{"formula": "CoGeMn", "sg": "I4mm", "xc": "r2SCAN", "remark": "doubtful: it relaxed to a cell whose proportions differ from the given one's by over 8%; without LO-TO splitting", "highest phonon wavenumber at q = 0 (without LO–TO splitting) [1/cm]": 262}
{"formula": "Bi₂Ga₂S₃Te₃", "sg": "Pm", "xc": "sX-LDA", "calculated direct band gap [eV]": 0.536}
{"formula": "SnPtTe4", "sg": "C2/m", "xc": "HSE06", "calculated VBM–CBM gap [eV]": 0.00}
{"formula": "Cu₂Se₃Si", "sg": "Cm", "case": "ordered, space group Cm, 50% unlike pairs", "xc": "PET-OMAD-S (machine-learned potential)", "S-wave velocity of the polycrystalline material [km/s]": 1.874, "elastic-constant Debye temperature TD [K]": 230.0}
{"formula": "Br₃Cu", "sg": "R3̄m", "xc": "WC", "calculated VBM–CBM gap [eV]": 0.00}
{"formula": "Co₆PdPt", "sg": "Fm3̄m", "xc": "PET-OMat-S (machine-learned potential)", "frequency of the lowest Γ-point optical mode (negative values denote imaginary frequencies) [1/cm]": 64.61}
{"formula": "Cu₂V", "sg": "Immm", "xc": "r2SCAN", "remark": "without LO-TO splitting", "highest phonon wavenumber at q = 0 (without LO–TO splitting) [1/cm]": 265}
{"formula": "CCaRu", "sg": "P4/nmm", "case": "P = 1.5 GPa", "xc": "AM05", "cell volume per atom [A^3/atom]": 18.0}